Q: What does ωB97M-V//ωB97X-D3(BJ) give for gaseous TiH2Cl⁺ (triplet, rearranged, cation of: chlorodihydridotitanium) (remark: the singlet is spin-contaminated, so the true gap is probably about twice this)?
A: The electronic energy of the singlet relative to the triplet is 0.40 eV.

Q: What does r2SCAN-D4//ωB97X-D3(BJ) give for gaseous RhOBr2⁺ (triplet, cation of: dibromooxorhodium) (remark: the singlet is spin-contaminated, so the true gap is probably about twice this)?
A: The electronic energy of the singlet relative to the triplet is 0.06 eV.